DFT results

We ran DFT (PBE) on a (11-20) film of CdS (about 8 Å thick, with Se for the outermost S) and found that its mean NN distance is 2.562 Å, its vertical height h between the lowest and highest atoms is 6.978 Å and its nearest-neighbour separation between a substitutional atom and the host film is 2.598 Å. We ran DFT (PBEsol) on trigonal SnInAg in P3m1, No. 156 and found that its cell volume per atom is 23 Å³ per atom. We ran DFT (PBE) on zinc-blende BP in F-43m and found that its unit-cell parameter a is 4.545 Å, its ρ_calc is 2.955 g/cm^3, its mean NN distance is 1.968 Å and its min. internuclear distance is 1.968 Å. When BP (F-43m) is measured, a = 4.537 Å (zinc blende) and the density is 2.89 g/cm³. When neutral interstitial Cu in chalcopyrite GaCuS2 in I-42d, No. 122 (32-atom cell, from the pure elements) is calculated with MACE-MPA-0 (machine-learned potential), the formation energy is 1.4 eV.